- aluminum arsenide (AlAs) (F-43m), As primary knock-on atom (PKA), 144-atom simulation box at 0 K, one trajectory at recoil energy 32.6 eV, 4 bonded Al neighbours, knock-on direction tilted approx. 3° from [110] and 33° from the direction towards one of them, As atom 4.0 Å forward along the recoil axis and 0.2 Å off it: r²SCAN (remark: not checked against measurements) potential energy over the perfect crystal's (at the trajectory's highest frame) 24.91 eV